Simulation summary

amorphous indium zinc oxide with an atomic In:Zn ratio of 1:2, Zn atom (bonded to 4 O at 1.94 to 2.05 Å) (the higher in coupling of 2 such), defect-free, quenched sample 5 by HSE06 on r²SCAN geometries (remark: such values missed their lab check; a learned potential made the glass) -> quadrupole coupling C_Q of ⁶⁷Zn -12.2 MHz
amorphous Ga-Zn oxide (Ga:Zn = 1:2), Zn atom (bonded to 4 O; 2.31 Å from the defect) at an O vacancy (charge 0; the missing O was bonded to 1 Ga and 3 Zn; nearest metals Zn at 1.6 Å, Zn at 1.7 Å, Ga at 1.8 Å, Zn at 2.3 Å and Zn at 3.5 Å) by r2SCAN (remark: such values missed their lab check; a learned potential made the glass) -> quadrupole coupling C_Q of ⁶⁷Zn 29.0 MHz, field-gradient asymmetry η 0.55
amorphous Ga-Zn oxide (Ga:Zn = 1:1), Zn atom (bonded to 4 O at 1.91 to 2.01 Å), defect-free, quenched sample 6 by r2SCAN (remark: such values missed their lab check; a learned potential made the glass) -> quadrupole coupling C_Q of ⁶⁷Zn 18.7 MHz, field-gradient asymmetry η 0.26
amorphous indium zinc oxide with an atomic In:Zn ratio of 1:3, Zn atom (bonded to 4 O at 1.92 to 2.01 Å), defect-free, quenched sample 7 by HSE06 on r²SCAN geometries (remark: such values missed their lab check; a learned potential made the glass) -> quadrupole coupling C_Q of ⁶⁷Zn 14.8 MHz
amorphous In-Zn oxide (In:Zn = 1:5), Zn atom (with a share of the trapped electrons; neighbours O at 1.97, 1.99 and 2.07 Å; nearest metal Zn at 2.51 Å; 1.59 Å from the defect) at an O vacancy (charge 0; the missing O was bonded to 4 Zn; nearest metals Zn at 1.6 Å, Zn at 1.8 Å, Zn at 1.8 Å, Zn at 2.2 Å and Zn at 2.7 Å) by LAK on r²SCAN geometries (remark: such values missed their lab check; a learned potential made the glass; it may ionize in a larger cell) -> quadrupole coupling C_Q of ⁶⁷Zn -21.5 MHz, field-gradient asymmetry η 0.53
amorphous indium zinc oxide with an atomic In:Zn ratio of 1:1, Zn atom (bonded to 4 O at 1.97 to 1.99 Å), defect-free, quenched sample 7 by r2SCAN (remark: such values missed their lab check; a learned potential made the glass) -> quadrupole coupling C_Q of ⁶⁷Zn -15.5 MHz, field-gradient asymmetry η 0.77
amorphous gallium zinc oxide with an atomic Ga:Zn ratio of 1:5, Zn atom (neighbours O at 1.90, 2.01 and 2.17 Å; H at 1.63 Å; nearest metal Zn at 2.62 Å; 1.63 Å from the defect) at an O vacancy holding two H (charge 0; as two H on metals; the missing O was bonded to 1 Ga and 3 Zn; nearest metals Ga at 1.6 Å, Zn at 2.1 Å, Zn at 2.2 Å, Zn at 3.0 Å and Zn at 3.5 Å) by LAK on r²SCAN geometries (remark: such values missed their lab check; a learned potential made the glass; includes a lasting rearrangement of the glass) -> quadrupole coupling C_Q of ⁶⁷Zn 39.9 MHz, field-gradient asymmetry η 0.71
amorphous InGaZnO_x (In/Ga/Zn molar ratio 1/3/6), Zn atom (bonded to 4 O; 3.67 Å from the defect) (the higher in coupling of 2 such) at interstitial H (charge -1; as H on metal; nearest metals Zn at 1.7 Å, Zn at 1.9 Å, Zn at 2.0 Å, Zn at 3.1 Å and Zn at 3.4 Å) by r2SCAN (remark: such values missed their lab check; a learned potential made the glass; usually not the lowest form at this charge; includes a lasting rearrangement of the glass) -> quadrupole coupling C_Q of ⁶⁷Zn 18.9 MHz, field-gradient asymmetry η 0.33
amorphous gallium zinc oxide with an atomic Ga:Zn ratio of 2:1, Zn atom (bonded to 4 O; 3.82 Å from the defect) at interstitial H (charge -1; as H on metal; nearest metals Ga at 1.6 Å, Ga at 2.0 Å, Ga at 2.5 Å, Ga at 3.1 Å and Zn at 3.4 Å) by HSE06 on r²SCAN geometries (remark: such values missed their lab check; a learned potential made the glass; usually not the lowest form at this charge) -> quadrupole coupling C_Q of ⁶⁷Zn -13.8 MHz
amorphous InGaZnO_x (In/Ga/Zn molar ratio 5/1/6), Zn atom (bonded to 5 O at 1.94 to 2.33 Å), defect-free, quenched sample 5 by HSE06 on r²SCAN geometries (remark: such values missed their lab check; a learned potential made the glass) -> quadrupole coupling C_Q of ⁶⁷Zn -23.7 MHz
amorphous indium zinc oxide with an atomic In:Zn ratio of 2:1, Zn atom (bonded to 4 O; 3.23 Å from the defect) at an O vacancy holding one H (charge +1; as H on metal; the missing O was bonded to 3 In and 1 Zn; nearest metals In at 2.1 Å, Zn at 2.4 Å, In at 2.6 Å, In at 2.7 Å and In at 3.0 Å) by HSE06 on r²SCAN geometries (remark: such values missed their lab check; a learned potential made the glass; includes a lasting rearrangement of the glass) -> quadrupole coupling C_Q of ⁶⁷Zn 17.9 MHz